SOGGA11 predicts that C1 Ge4 Si2 Sn1 (space group Pm) has an energy of mixing from SnSi6C and SnGe6C in the Pm structure of 30.10 meV/atom.